DFT results

crystal & space group & case & functional & remark & result \\
\hline
clean rutile TiO$_{2}$(110) & - & ordered monolayer of the carboxylic acid C7HF5O2 (R-COOH → RCOO* + H*, R = pentafluorophenyl, H* on a surface anion), 2.61 × 10¹⁴ molecules/cm², 1 per cell & BEEF-vdW on rev-vdW-DF2 geometries & not checked against measurements; sensitive to the slab's thickness & ΔE$_{rxn}$ per molecule (vs uncoated surface + gas, negative if favourable) -1.63 eV \\
Pbca-ZrO$_{2}$ (antipolar orthorhombic polymorph) & - & coherent with the (011) plane of the polar phase at -1% biaxial strain, in its own most stable orientation & HSE06 on r2SCAN+rVV10 geometries & not checked against measurements & calculated energy band gap 5.51 eV \\
silicon-doped c-BN (F-43m) (Si on 6.25% of N sites, 5.3×10²¹ Si atoms per cm³) & - & regular array of uncharged dopant atoms, r2SCAN-optimized cell of the undoped host, site point group -43m, spin-orbit effects omitted & TASK on r2SCAN geometries & not checked against measurements; another form is close in energy, and other methods may prefer it; its carriers are neither clearly free nor bound; the valence band edge is ill-defined & calculated band center of the lowest spin-minority impurity band in the band gap, measured from the valence band maximum 1.65 eV; calculated lowest minority-spin in-gap impurity band, lower edge relative to the valence band maximum 1.46 eV; calculated upper edge of the lowest minority-spin in-gap impurity band above the VBM 2.47 eV; occupied fraction of the lowest minority-spin defect band inside the band gap 96 %; fraction on Si of the lowest minority-spin impurity band in the gap 29 %; weight of the lowest minority-spin in-gap impurity band on the atoms neighboring Si 35 % \\
InAlP2 & P-4m2 & Sr on Al's site, with the pure elements as reservoirs & rev-vdW-DF2 with HSE06 band edges & not converged with the cell's size; not checked against measurements & formation energy for E$_{F}$ in the middle of the band gap 0.99 eV; ground-state defect charge for E$_{F}$ − E$_{V}$ = E$_{g}$/2 -1 e \\
hydroxylated HfO$_{2}$($\bar{1}$11) of the monoclinic phase, with 2.3 terminal and 2.3 bridging OH groups per nm² & - & reaction O-H* + MgCp2 → O-Mg(C5H5)* + CpH (first ligand exchange), calculated in a cell of 1.31 square nanometers & r2SCAN+rVV10 & not checked against measurements; other bonds change too & ΔE from infinitely separated reactants to infinitely separated products -1.27 eV; net energy change for adsorption plus surface reaction, starting from separated reactants and excluding product desorption -2.00 eV; E$_{des}$ of the gas-phase product 0.73 eV \\
clean Cu(100) & - & surface Cu atom (bonded to 8 Cu, and to C and In of the adsorbate; 0.2 Å above the adsorbate-free surface's top heavy atom; one of 2 alike) beside reacted InMe3 (split into CH3In (on Cu) and 2 × CH3 (on Cu)), adsorbate coverage of 0.99 per nm² & r2SCAN on r2SCAN+rVV10 geometries & other products may be lower & Bader atomic charge q(Cu) in the electronic ground state 0.14 e; final-state partial charge on Cu from Bader analysis, including the charge of the core hole 0.63 e \\
amorphous phase of In-Ga-Zn-O with 2:1:1 cation stoichiometry & - & O atom (neighbours In at 2.04 Å (which has 4 O), In at 2.16 Å (5 O), In at 2.17 Å (6 O)), quenched, defect-free, sample ID 7, 1 eV broadening applied, energy calibrant: measured ZnO peak & r2SCAN with a full core hole & not checked against measurements; a learned potential made the glass & absolute height of the 1st of 4 peaks in the oxygen K-edge absorption spectrum 0.82 Mb; oxygen K-edge photoabsorption cross section at peak 2 of 4 0.76 Mb; O K-edge XANES peak cross-section (peak 3 of 4) 0.51 Mb; O K-edge XAS peak cross-section (peak 4 of 4) 0.45 Mb \\
Ag at the Σ7 (321)[-111] symmetric tilt grain boundary in fcc Rh & - & one solute atom per 0.81 nm² & RPBE & the same calculation in r2SCAN missed its lab check & impurity segregation energy from substitutional solution in bulk rhodium, energetically most favourable site (negative if bound) -0.29 eV \\
aqueous oxidation of the Si-P bond of Si(OH)3-PH2 (a cluster model of phosphorus-doped silicon) by peracetic acid & - & 3 extra explicit H2O, [etchant] = 1 M, multistep oxidation, not the lowest path found & PBE0-D3(BJ)/SMD//B3LYP-D4 & this method missed its lab check & Gibbs free energy barrier at 25 °C (largest rise from the reactants or any preceding minimum) 69.7 kJ/mol \\
HZO & Pc & Ga$_{Hf}$–Ta$_{Hf}$ pair, polar orthorhombic phase, Hf and Zr in alternate (001) planes, charge +1, spin 1/2, about C1 symmetry, nucleus: O with 1 Hf at 2.03 Å, 1 Ga at 2.04 Å and 1 Zr at 2.16 Å, 2.53 Å from the atom with the most spin & HSE06 hybrid DFT & a lower, rearranged state exists & isotropic hyperfine parameter a for ¹⁷O -17.7 MHz; axial component of the ¹⁷O hyperfine tensor, (A∥ − A$_{iso}$)/2 -16.6 MHz; e²qQ/h for ¹⁷O -2.13 MHz; quadrupolar asymmetry parameter η$_{Q}$ 0.29; site spin magnetisation (Voronoi-cell integration) 0.096 electrons; s-projected spin magnetization within the atom's PAW sphere 0.003 electrons \\
ZrSiO4 & I41/amd & interstitial Mo, with the pure elements as reservoirs & HSE06 hybrid DFT & a lower state may be missing; an unsure finite-size correction; a hybrid suits this metal reservoir poorly; not checked against measurements & formation energy at the VBM for charge state +6 -9.50 eV \\
diamond (carbon) & - & Be$_{C}$–H$_{i}$ pair, charge 0, spin 1/2, about Cs symmetry, nucleus: C with 4 C at 1.53 to 1.56 Å, 2.41 Å from the atom with the most spin & DD-PBE0 on HSE06 geometries & probably depends on the cell's size & isotropic ¹³C hyperfine coupling constant 13.4 MHz; ¹³C anisotropic hyperfine parameter b (A∥ = a + 2b) 4.92 MHz; site spin magnetisation (Voronoi-cell integration) 0.034 electrons \\
a-In-Ga-O (cation ratio In:Ga = 2:1) & - & O atom (bonded to 3 In and 1 Ga; 2.79 Å from the defect) at an O vacancy (charge +2; the missing O was bonded to 3 In and 1 Ga; nearest metals In at 2.3 Å, Ga at 2.4 Å, In at 2.5 Å, In at 3.2 Å and Ga at 3.5 Å) & r2SCAN meta-GGA & not checked against measurements; a learned potential made the glass; without the cell's charged background, about 0.2 eV higher per unit of positive charge; with the core hole its sign may differ & ΔE$_{B}$(O 1s, initial state) with respect to the pristine-film O average 0.48 eV; O 1s binding energy shift in the initial-state approximation, relative to the same atom without the defect 0.45 eV \\
gallium(III) arsenide & - & Ga$_{As}$–Zn$_{Ga}$ pair, charge 0, spin 1/2, about Cs symmetry, nucleus: As with 4 Ga at 2.45 to 2.46 Å, 4.02 Å from the atom with the most spin, mean of 2 alike & PBEsol on HSE06 geometries & probably depends on the cell's size; the sign means little, as η is near 1 & eQV_zz/h at the ⁷⁵As nucleus 13.5 MHz \\
amorphous Ga-Zn oxide (Ga:Zn = 1:1) & - & Ga atom (bonded to 4 O; 3.77 Å from the defect) at interstitial H (charge +1; as a hydroxyl; nearest metals Zn at 2.3 Å, Zn at 2.4 Å, Zn at 2.4 Å, Zn at 2.6 Å and Ga at 3.6 Å) & HSE06 on r2SCAN geometries & such values missed their lab check; a learned potential made the glass & ⁷¹Ga C_Q 7.0 MHz \\
cadmium(II) sulfide & P6$_{3}$mc & B4 structure, fully relaxed (pure) shear in the (10$\bar{1}$0)[$\bar{1}$2$\bar{1}$0] system & r2SCAN meta-GGA & - & d(Cd–S) of the most stretched bond at shear strain γ = 0% 2.543 Å; d(Cd–S) of the most stretched bond at shear strain γ = 1.4% 2.543 Å; d(Cd–S) of the most stretched bond at shear strain γ = 3.5% 2.544 Å; d(Cd–S) of the most stretched bond at shear strain γ = 7% 2.547 Å; d(Cd–S) of the most stretched bond at shear strain γ = 10.5% 2.552 Å; d(Cd–S) of the most stretched bond at shear strain γ = 14% 2.559 Å \\